{"formula": "TiZrCN", "sg": "R3m", "xc": "optB86b-vdW", "density of states within about 0.4 eV of the Fermi level [states/eV per atom]": 0.307}